DFT results

1. orthorhombic Au₃Pd (space group No. 25): DFT-PBEsol room-temperature resistivity 3.0 μΩ cm